With B2GP-PLYP-D3(BJ)//ωB97X-D3(BJ), we obtain for the electron-attachment-induced cleavage of vapor-phase FeF$_{2}$(CO) into neutral FeF(CO) and the atomic fluorine anion (remark: not checked against measurements; spin-contaminated) a thermochemical threshold at 0 K of 1.29 eV.
With PBE0-D3(BJ)//ωB97X-D3(BJ), we obtain for the gas-phase dissociative ionization e⁻ + BuPO3H2 → CH2CH2P(O)(OH)2 + C2H5⁺ + 2 e⁻ (parent molecule: butylphosphonic acid) (remark: not checked against measurements) a thermochemical threshold at 0 K of 11.77 eV.
With r²SCAN-D4//ωB97X-D3(BJ), we obtain for O⁻ formation from gaseous RuO$_{2}$Cl$_{2}$ by electron-induced ion-pair dissociation, leaving RuOCl$_{2}$⁺ (remark: not checked against measurements) a thermochemical threshold at 0 K of 12.21 eV.
With r²SCAN-D4//ωB97X-D3(BJ), we obtain for the gas-phase electron–SbClBr$_{2}$ collision process yielding the SbClBr⁺ fragment ion, a neutral Br atom and 2 free electrons (remark: not checked against measurements) a thermochemical threshold at 0 K of 11.03 eV.
Calculations on the gas-phase dissociative electron attachment e⁻ + SiF2(SH) → SiF2 + SH⁻ with r²SCAN-D4//ωB97X-D3(BJ) (remark: not checked against measurements) yield a thermochemical threshold at 0 K of -0.13 eV.
Calculations on the gas-phase dissociative electron attachment e⁻ + Al(NEt2) → Al + NEt2⁻ with PBE0-D3(BJ)//ωB97X-D3(BJ) (remark: not checked against measurements) yield a thermochemical threshold at 0 K of 2.97 eV.
Calculations on the gas-phase ion-pair formation e⁻ + HfCpF → HfCp⁺ + F⁻ + e⁻ with r²SCAN-D4//ωB97X-D3(BJ) (remark: not checked against measurements; a ground state's spin is unsure) yield a thermochemical threshold at 0 K of 9.63 eV.
Calculations on Br⁻ formation from gaseous WCl$_{2}$Br by electron-induced ion-pair dissociation, leaving WCl$_{2}$⁺ with ωB97M-V//ωB97X-D3(BJ) (remark: not checked against measurements) yield a thermochemical threshold at 0 K of 8.55 eV.
Calculations on gas-phase negative ion formation via e⁻ + Ir(O)H → IrO⁻ + H with CCSD(T)//ωB97X-D3(BJ) (remark: not checked against measurements; some of this molecule's thresholds have a large triples correction) yield a thermochemical threshold at 0 K of 0.94 eV.
With r²SCAN-D4//ωB97X-D3(BJ), we obtain for F⁻ formation from gaseous GeF$_{3}$Br by electron-induced ion-pair dissociation, leaving GeF$_{2}$Br⁺ (remark: not checked against measurements) a thermochemical threshold at 0 K of 11.06 eV.
Calculations on the electron-induced ion-pair dissociation of gaseous V(SiH$_{3}$)$_{3}$ into SiH$_{3}$⁻ and rearranged V(SiH$_{3}$)$_{2}$⁺ with CCSD(T)//ωB97X-D3(BJ) (remark: not checked against measurements; some of this molecule's thresholds have a large triples correction) yield a thermochemical threshold at 0 K of 6.32 eV.
With ωB97M-V//ωB97X-D3(BJ), we obtain for the gas-phase electron-impact dissociative ionization SeBr$_{2}$ + e⁻ → Br⁺ + SeBr + 2e⁻ (remark: not checked against measurements) a thermochemical threshold at 0 K of 13.60 eV.
Calculations on the gas-phase electron-impact dissociative ionization TeO$_{2}$F$_{2}$ + e⁻ → F⁺ + TeO$_{2}$F + 2e⁻ with B2GP-PLYP-D3(BJ)//ωB97X-D3(BJ) (remark: not checked against measurements) yield a thermochemical threshold at 0 K of 20.82 eV.
Calculations on the gas-phase dissociative ionization e⁻ + TiCl3(OtBu) → TiCl2(OtBu)⁺ + Cl + 2 e⁻ with ωB97M-V//ωB97X-D3(BJ) (remark: not checked against measurements) yield a thermochemical threshold at 0 K of 11.89 eV.
With r²SCAN-D4//ωB97X-D3(BJ), we obtain for the gas-phase dissociative ionization e⁻ + Cu(OH)(dmap) → Cu(OH)⁺ + dmap + 2 e⁻ (dmap: 1-dimethylamino-2-propoxo) (remark: not checked against measurements) a thermochemical threshold at 0 K of 12.51 eV.
With PBE0-D3(BJ)//ωB97X-D3(BJ), we obtain for the electron-induced dipolar dissociation of gaseous RhO(OH) into RhO⁺ and OH⁻ (remark: not checked against measurements) a thermochemical threshold at 0 K of 10.19 eV.